Crystal; Space group; Method; Result
KAsH2; No. 8; r2SCAN+rVV10; "density 2.32 g/cc; formation energy with respect to competing phases 5 meV atom⁻¹; cohesion energy 2.46 eV/atom"
Bi2CdTa2O9; No. 139; DFT (r2SCAN); "electron density-of-states effective mass 0.46 m0; lightest principal electron mass 0.34 m0; m*_e along the heaviest axis 1.05 m0; energy of the next band above the CBM at the same k-point, relative to the CBM 0.78 eV; hole DOS mass 6.61 m0; minimum eigenvalue of the hole effective-mass tensor 1.87 m0"